Calculated properties

GaIn$_{2}$Bi$_{2}$SbSe$_{9}$ (space group Cm); PBEsol+D3(BJ) (remark: doubtful: it includes the strain energy of another functional's geometry); enthalpy of mixing ΔH$_{mix}$ from the C2/m end members Bi$_{2}$In$_{2}$Sb$_{2}$Se$_{9}$ and Bi$_{2}$In$_{2}$Ga$_{2}$Se$_{9}$ 5.963 meV per atom